r2SCAN run on monoclinic Sc3ZrIr (C2/m, no. 12) finished: heat of formation = -0.44 eV atom⁻¹
r2SCAN run on tetragonal Sc3Ag4 (I4/mmm, no. 139) finished: magnetization M = 0.00 μ_B/atom
r²SCAN+rVV10 run on monoclinic C11H11FO2 (P2_1, no. 4) finished: elastic modulus c11 = 22.0 GPa, elastic modulus c12 = 8.0 GPa, elastic modulus c13 = 10.0 GPa, elastic modulus c22 = 15.1 GPa, elastic modulus c23 = 10.6 GPa, elastic modulus c33 = 23.7 GPa
r2SCAN run on NbVAs (Pnma) (remark: metallic, and in good metals electrons carry most of the heat) finished: Pugh's ratio B/G = 2.21, vl = 6.37 km/s, shear sound velocity = 3.38 km/s, average speed of sound = 3.78 km/s, TD = 455 K, κL,min = 1.2 W/mK
r²SCAN+rVV10 shifted to the HSE06 gap run on tetragonal BaEuH2I2 (P4mm, no. 99) finished: static index of refraction (electronic only) = 2.03, optical dielectric constant = 4.13, 589 nm refractive index = 2.09, Δn (long-wavelength limit) = 0.004, refractive-index anisotropy at 589 nm = 0.012, Abbe's number = 20
r²SCAN shifted to the HSE06 gap run on Sb3O7F (Cmmm) finished: calculated absorption onset relative to the band gap = 0.75 eV, direct absorption onset at α = 10 μm⁻¹ = 4.76 eV, coefficient of direct absorption for 589 nm light = 3.3 per μm, photovoltaic efficiency limit of a 0.5 μm film from direct optical transitions = 12.9 %
HSE06 run on CsYTiS4 (P21/m) finished: calculated smallest direct gap = 3.11 eV, calculated energy gap including spin-orbit interaction = 3.09 eV
r2SCAN run on monoclinic Cu2ZnSiSeS3 (Cm, no. 8) finished: density of states effective mass for electrons = 0.22 m₀, effective density of states at the conduction band edge at 300 K = 2.7e+18 cm^-3, energy distance from the lowest conduction band to the next = 0.63 eV, mh* = 0.96 m₀, hole DOS effective mass = 1.6 m₀, effective density of states in the valence band at 300 K = 4.9e+19 cm^-3
r2SCAN run on rhombohedral Y8P3OS4 (R-3m, no. 166) finished: yttrium 4d density of states at the Fermi energy per eV per yttrium atom = 0.54, phosphorus 3p density of states at the Fermi energy per eV per phosphorus atom = 0.070, oxygen 2p density of states at the Fermi energy per eV per oxygen atom = 0.060, sulfur 3p density of states at the Fermi energy per eV per sulfur atom = 0.071
r²SCAN+rVV10 shifted to the HSE06 gap run on Rb3Pm3ThSe8 (R-3m) finished: static index of refraction (electronic only) = 2.26, optical dielectric constant = 5.12, 589 nm refractive index = 2.42, Δn (long-wavelength limit) = 0.161, refractive-index anisotropy at 589 nm = 0.223, direct absorption onset at α = 1 μm⁻¹ = 3.13 eV
r²SCAN+rVV10 run on orthorhombic SrSn3Se4 (Cmmm, no. 65) finished: L* = 74, a* = -2, color parameter b* = 0.00, C* value in CIELAB color space = 2
r2SCAN run on hexagonal Zr3Ta3FeGa2 (P-62m, no. 189) finished: ε2 at 3 eV excluding the intraband (Drude) term = 14, ε2 at 5 eV excluding the intraband (Drude) term = 13
r²SCAN+U run on NaPuWMoO8 (I-4) finished: saturation magnetization = 0.36 T
r2SCAN run on tetragonal CaRuRhAs2 (I-4m2, no. 119) finished: Drude plasma frequency = 4.07 eV, root-mean-square Fermi velocity = 5.60 ×10⁵ m/s, ρ0λ product = 17.2 ×10⁻¹⁶ Ω m², ωp,min = 3.94 eV, maximum Drude plasma frequency = 4.33 eV, ρλ along the most favorable axis = 15.5 ×10⁻¹⁶ Ω m²
r2SCAN run on tetragonal Hf5TaRh4 (P4/mmm, no. 123) finished: ε2 at 0.5 eV excluding the intraband (Drude) term = 78, ε2 at 0.75 eV excluding the intraband (Drude) term = 57, ε2 at 1 eV excluding the intraband (Drude) term = 35, ε2 at 1.25 eV excluding the intraband (Drude) term = 30, ε2 at 1.5 eV excluding the intraband (Drude) term = 21, ε2 at 2 eV excluding the intraband (Drude) term = 13
r2SCAN run on orthorhombic Cu3GaGe (Pmmn, no. 59) finished: ε2 at 3 eV excluding the intraband (Drude) term = 8.6, ε2 at 5 eV excluding the intraband (Drude) term = 8.2